formula; system; functional; remark; bond strength (BDE, 0 K) [eV]
gas-phase dissociation RhCp(PH3) → RhCp + PH3; -; r²SCAN-D4//ωB97X-D3(BJ); "not checked against measurements; a ground state's spin is unsure"; 1.81
reaction WCl4(NH2)(g) → WCl4(g) + NH2(g); -; ωB97M-V//ωB97X-D3(BJ); not checked against measurements; 3.04
reaction AlH(OH)2(g) → AlH(OH)(g) + OH(g); -; ωB97M-V//ωB97X-D3(BJ); not checked against measurements; 5.58
splitting of a free TiOF2 molecule into neutral TiOF and F fragments; -; B2GP-PLYP-D3(BJ)//ωB97X-D3(BJ); not checked against measurements; 6.44
splitting of a free CFI2 molecule into neutral CI2 and F fragments; -; B2GP-PLYP-D3(BJ)//ωB97X-D3(BJ); not checked against measurements; 4.28
splitting of a free COCl2 molecule into neutral CCl2 and O fragments; -; PBE0-D3(BJ)//ωB97X-D3(BJ); not checked against measurements; 7.25
gas-phase dissociation InMe(CF3) → InMe + CF3; -; CCSD(T)//ωB97X-D3(BJ); not checked against measurements; 1.14
the gas-phase dissociation CF3CF2CH3 → CH3CFCF3 + F; parent molecule: 1,1,1,2,2-pentafluoropropane; ωB97M-V//ωB97X-D3(BJ); not checked against measurements; 5.10
gas-phase OsBr homolysis to Os and Br; -; PBE0-D3(BJ)//ωB97X-D3(BJ); "not checked against measurements; includes a large, rough spin-orbit shift"; 3.19
splitting of a free BH3(PH3) molecule into neutral BH2(PH3) and H fragments; -; ωB97M-V//ωB97X-D3(BJ); not checked against measurements; 3.94
gas-phase dissociation nPrNH2 → NH2CH2CH2 + CH3; parent molecule: propylamine; PBE0-D3(BJ)//ωB97X-D3(BJ); not checked against measurements; 3.69
splitting of a free NCO molecule into neutral CN and O fragments; parent molecule: the neutral radical of the isocyanato ligand; PBE0-D3(BJ)//ωB97X-D3(BJ); not checked against measurements; 6.19